Computed values

With GGA-PBE, we obtain for a neutral H monovacancy (VH) (site 1 of 2) in a sheet of MgH4ZnO4 (20-atom cell) a vertical distance between the top and bottom atoms of 4.038 Å, an avg. 1NN radial relaxation around the defect (+ outward, − inward) of 0.073 Å and a maximum host-atom displacement Δr_max of 0.108 Å.
With GGA-PBEsol, we obtain for a (11-20)-oriented CuInSTe surface in R3m (4.2 Å film) an E_surf of 0.27 J/m2.